Calculated properties

r2SCAN+rVV10 gives Ba2FeO3I (P4/nmm) an energy cost of exfoliation per unit area (ΔE_exf) of 16.7 meV/Å² and a non-dispersion part of the exfoliation energy of 2.8 meV/Å².